bare Cu(111) versus amorphous SiO2 with 4.1 OH per nm², initial uptake of isopropoxodimethylaluminium after the inhibitor butanethiol (100 Pa; a layer with a one-molecule gap in each cell wherever it stays), precursor at 10 Pa
functional: transition-state theory on optB88-vdW//r²SCAN+rVV10 (no better than guessing on published processes)
remark: r2SCAN+rVV10 missed its lab check on sticking probabilities; first steps on ideal surfaces, not a film's selectivity; one patch of a glass that a learned potential made; the limits are for a further step that takes 1 s or no time; the reference surface relaxed to a lower form; the slab has a lower form; this approach missed its lab check on selectivity; uptake on Cu(111) is rough; uptake on SiO2 may be too high
lower limit of log10 of the uptake-rate ratio Cu(111)/SiO2 at 150 °C: -11.9
lower limit of log10 of the uptake-rate ratio Cu(111)/SiO2 at 250 °C: -10.7
upper estimate of log10 of the uptake rate on Cu(111) relative to SiO2 at 150 °C: -6.8
upper estimate of log10 of the uptake rate on Cu(111) relative to SiO2 at 250 °C: -6.6